Computed values

DFT-r2SCAN predicts that O-doped Cu Σ5 (310)[001] symmetric tilt grain boundary (fcc) (minimum-energy interstitial configuration, one solute per 0.81 nm²) (remark: this method missed its lab check) has a solute trapping energy relative to an interstitial site in bulk Cu, negative if trapped of -1.06 eV.